Compound & Space group & Case & Functional & Result \\
\hline
In₂AlN₃(101̄0) & #164 & 5.4 Å thick film & r²SCAN & mean NN distance 2.061 Å; z_max − z_min of the slab's atomic positions 4.611 Å; shortest interatomic distance d_min 1.906 Å \\
In₈Sn₃(1 1 0) & #12 & 4.3 Å thick film & r²SCAN & mean NN distance 3.034 Å; z_max − z_min of the slab's atomic positions 3.545 Å; shortest interatomic distance d_min 2.985 Å \\
Pb₂Sn₄S₃Se₃(101̄0) & #164 & 10.8 Å thick film & r²SCAN & mean NN distance 2.732 Å; z_max − z_min of the slab's atomic positions 9.765 Å; shortest interatomic distance d_min 2.540 Å \\
Zr₂PtPdGa₂(112̄0) & #187 & 11.2 Å thick film & r²SCAN & mean NN distance 2.660 Å; z_max − z_min of the slab's atomic positions 9.431 Å; shortest interatomic distance d_min 2.525 Å \\
TiFeCuAl(1 1 0) & #216 & 4.1 Å thick film & GGA-PBEsol & mean NN distance 2.310 Å; z_max − z_min of the slab's atomic positions 2.123 Å; shortest interatomic distance d_min 2.165 Å \\
V5W2Cr & I4/mmm & (100) surface, 4.2 Å film & r²SCAN & mean NN distance 2.396 Å; z_max − z_min of the slab's atomic positions 2.185 Å; shortest interatomic distance d_min 2.275 Å \\
FeCoPBr & #25 & atomically thin sheet, 3 layers thick & rev-vdW-DF2 & mean NN distance 2.208 Å; out-of-plane distance between the outermost atoms 13.08 Å; average spacing between adjacent layers 5.204 Å \\
Mn₂Zr₂CGe₂(1 0 0) & #139 & 5.7 Å thick film & r²SCAN & mean NN distance 2.288 Å; z_max − z_min of the slab's atomic positions 4.212 Å; shortest interatomic distance d_min 1.974 Å \\
Nb₅Ga₃ & - & (101)-oriented film, approximately 11 Å thick, with Hf on the outermost Nb sites & GGA-PBEsol & mean NN distance 2.645 Å; out-of-plane distance between the outermost atoms 10.26 Å; nearest-neighbour distance from a substitution site to the rest of the slab 2.717 Å \\
Ga₂AlSb₃(101̄0) & #186 & 7.5 Å thick film & HSE & mean NN distance 2.619 Å; z_max − z_min of the slab's atomic positions 5.642 Å; shortest interatomic distance d_min 2.574 Å \\
Zr2Pt2Ga & C2/c & (100) surface, 8.8 Å film & r²SCAN & mean NN distance 2.596 Å; z_max − z_min of the slab's atomic positions 6.980 Å; shortest interatomic distance d_min 2.520 Å \\
Ta₄Mo₃(1 0 0) & #12 & 15.2 Å thick film & r²SCAN & mean NN distance 2.720 Å; z_max − z_min of the slab's atomic positions 14.11 Å; shortest interatomic distance d_min 2.634 Å \\